| Crystal | Symmetry | System | experiment | Functional | Remark | Result |
|---|---|---|---|---|---|---|
| C2H6Hg | P2_1/c | - | - | MS0 | doubtful | hole conductivity effective mass (directional harmonic mean) 2.297 m0 |
| CdAuF5 | P-1 | - | - | MVS | doubtful | conduction-band effective mass 4.01 m0 |
| ZnMoN2 | P3m1 | - | - | SevenNet-0 (machine-learned potential) | - | cell volume per atom 10.9 Å^3/atom |
| CTe2 | P4_2/mnm | at 2 GPa | - | r2SCAN+rVV10 | - | calculated band gap 0.49 eV |
| Bi2PS | R-3m | - | - | N12 | - | formation energy from the elements 0.00 eV atom⁻¹ |
| InGaPAs | Cm | +2% uniaxial strain along [001] | - | HSE06@PBE | - | calculated lowest direct bandgap 0.636 eV |
| Li10Zn4O9 | P4_2/nmc | +1.5% biaxial strain in the (001) plane | - | r2SCAN+D3(BJ)-ATM | - | conduction-band effective mass 0.52 m0 |
| RhNi7 | Fm-3m | - | - | r2SCAN-L | - | total magnetic moment per atom 0.70 Bohr magnetons per atom |
| C16H10HgN4O2 | P-1 | - | - | rVV10 | - | calculated band gap 1.81 eV |
| Tb2O3 | P-3m1 | -1% biaxial strain in the (0001) plane | - | r2SCAN meta-GGA | - | maximum local spin moment 5.838 μB; strain energy 2.636 meV/atom; direction-averaged in-plane stress σ_ip (positive for tension) -2.953 GPa |
| Zn7S5SeTe | R3m | - | - | HSE06 hybrid DFT | - | calculated band gap 1.21 eV |
| CsRbH2Cl4 | I422 | - | - | DFT (PBEsol) | - | conduction-band effective mass 0.42 m0 |
| Hf5MnCo4 | P4/mmm | - | - | r2SCAN meta-GGA | - | average DOS within approximately ±0.2 eV of the Fermi level 0.469 states/eV per atom; spin polarization near E_F 59.23 %; maximum local spin moment 1.377 μB |
| Hf4Ru5Zn | P4/mmm | at 15 GPa | - | DFT (PBEsol) | - | average DOS within approximately ±0.2 eV of the Fermi level 0.339 states/eV per atom |
| LiCa5Cd5Sn | Imm2 | - | - | r2SCAN meta-GGA | - | average DOS within approximately ±0.4 eV of the Fermi level 0.497 states/eV per atom |
| LuGaB2O6 | R-3 | +1.5% biaxial strain in the (0001) plane | - | DFT (PBEsol) | - | conduction-band effective mass 0.56 m0 |
| In5BN5P | Cm | - | - | PET-MAD-S 1.6 (machine-learned potential) | - | cell volume per atom 15.3 Å^3/atom |
| MnPb4 | Fmmm | -2% biaxial strain in the (001) plane | - | DFT (PBEsol) | not the ground state | cell volume per atom 27.1 Å^3/atom |
| CdS | P3m1 | - | CdS (phase not stated): band gap = 2.4 eV (bulk macrocrystals) | SG4 | - | calculated band gap 1.05 eV |
| chalcopyrite ZnSiAs2 | - | -2.4% biaxial strain in the (110) plane | unstrained ZnSiAs2 (chalcopyrite, I-42d): band gap = 1.7 eV (298 K) | HSE06 hybrid DFT | - | calculated band gap 1.50 eV |
| NaScSSe | R3m | - | - | DFT (PBEsol) | without LO-TO splitting | highest phonon wavenumber at q = 0 (without LO–TO splitting) 317 cm-1 |
| Co7PtNi2 | P3m1 | - | - | MACE-MPA-0 (machine-learned potential) | - | formation energy from the elements 0.04 eV atom⁻¹ |
| LuBiC3N6 | R3 | -1% biaxial strain in the (0001) plane | - | HLE16 | - | conduction-band effective mass 1.20 m0 |
| AlB2-type YB2 | P6/mmm | - | - | DFT (PBEsol) | - | bulk modulus K 173 GPa |